Computed values

## MgZnSe2 (Pca21), 2 + 2 superlattice
GGA-PBEsol results
mean Mg–neighbor distance (4 nearest neighbors): 2.567 Å